Computed values

r2SCAN+rVV10 run on Br₁₂S₂Zr (#166) finished: energy offset between the first and second valence bands = 0.03 eV
r2SCAN run on A15 SbV₃ (#223) finished: unscreened Drude ħω_p = 2.01 eV, position of the lowest plasmon resonance = 21.14 eV, LSPR quality factor −ε′/ε″ (λ = 633 nm) = 0.13, absorptance averaged over the solar spectrum in the opaque limit = 38 %, visible light transmittance of a 10 nm film = 14 %, absorptive part ε2 of the interband dielectric function averaged from 800 to 2500 nm = 46